Computed values

Within r2SCAN+rVV10, an unsupported (001) nanosheet comprising 6 cationic layers of m-ZrO2 (P21/c) (2×1 cell, bare, doped with 1 Y for Zr and 1 interstitial H per 54 Å² cell, dopants in the second cation layer) (remark: not checked against measurements; the k-mesh can miss a band edge) is found to have an IE (dopant-side face) of 7.81 eV, an E_vac − E_VBM at the far surface of 8.12 eV, a χ (dopant-side surface) of 3.57 eV, a far-side electron affinity of 3.87 eV and a theoretical electronic band gap (counting any surface states) of 4.25 eV.